DFT results

[rev-vdW-DF2] OH-terminated α-cristobalite SiO₂(101) with 4.9 single Si-OH groups per nm², band of the bend of OH bonded to Si (mixed with the Si-O stretch of OH bonded to Si; the higher in wavenumber of 2 such; one mode per cell) at the reacting site after the step O-HfI3* + H2S → O-HfI2(SH)* + HI (earlier: HfI4 binds at O-H and loses I as HI), supercell cross-section 1.6 nm² (remark: not checked against measurements; the product may have lower forms): IIR per cell (E ⊥ surface) = 240 km/mol